Calculations on a sheet of Mo3SeS5 with PW91 (remark: doubtful: it includes the strain energy of another functional's geometry) yield a ΔE_mix vs. isostructural 2D MoS2 and 2D MoSe2 of -0.896 meV per atom.